Simulation summary

crystal & symmetry & case & theory & remark & result \\
\hline
YPt5Pd2 & Pbam & Au substituting for Pd, 1 in 8 & r²SCAN+SOC & doubtful: it includes the strain energy of another functional's geometry & substitution energy 0.21 eV \\
AuBi (110) surface & Fm-3m, cubic & t_film = 10.3 Å & HISS+SOC & doubtful & work function 4.48 eV \\